Computed values

According to HSE06 hybrid DFT, the (111) facet of alpha′-Ag₃In (9.6-Å-thick slab) has an E_vac − EF of 4.4 eV.